DFT results

H2 adsorbed on Mo(CO)6-treated amorphous SiO2 (4.1 OH/nm², Mo(CO)5 adsorbed, CO released) (at a gas pressure of 10 Pa, in a 1.45 nm² simulation cell) was studied in transition-state theory on HSE06-D3(BJ)//r²SCAN+rVV10 (remark: not checked against measurements; one patch of a glass that a learned potential made; the slab has a lower form), where its log10 of the equilibrium fractional coverage by the intact molecule, ignoring reactions (250 °C) equals -5.9.

Within transition-state theory on rev-vdW-DF2//r²SCAN+rVV10, MoO2Cl2 adsorbed on a full inhibitor layer of ethanol (bound by EtOH → C2H5O* + ½ H2; 5.7 per nm²), less one molecule per cell, on clean (0001) surface of ruthenium (1.57 nm² cell, gas at 10 Pa) (remark: not checked against measurements; it binds more strongly between the inhibitors; the adsorbed precursor is ionized, so this holds only at about one per cell; with estimated vibrations) is found to have a log10 of the equilibrium fractional coverage by the intact molecule, ignoring reactions (400 °C) of -8.9.

Tetrakis(dimethylamido)hafnium adsorbed on a full inhibitor layer of CF3COOH (bound by CF3COOH → C2OF3* + O* + ½ H2; 3.4 per nm²), less one molecule per cell, on clean (110) surface of tungsten (1.48 nm² cell, gas at 10 Pa) was studied in transition-state theory on rev-vdW-DF2//r²SCAN+rVV10 (remark: not checked against measurements; the adsorbed precursor is ionized, so this holds only at about one per cell; with estimated vibrations), where its log10 of the equilibrium fractional coverage by the intact molecule, ignoring reactions (250 °C) equals -3.9.

Within transition-state theory on r²SCAN+rVV10, (cyclopentadienyl)tris(dimethylamido)hafnium adsorbed on a full inhibitor layer of CF3COOH (bound by CF3COOH + NH2* → C2O2F3* + NH3; 3.4 per nm²) on a-Si$_{3}$N$_{4}$ slab terminated by NH$_{2}$ (4.3 nm⁻²) and NH (4.3 nm⁻²) (1.16 nm² cell, gas at 10 Pa) (remark: not checked against measurements; one patch of a glass that a learned potential made; the slab has a lower form; with estimated vibrations) is found to have a log10 of the equilibrium fractional coverage by the intact molecule, ignoring reactions (250 °C) of -8.0.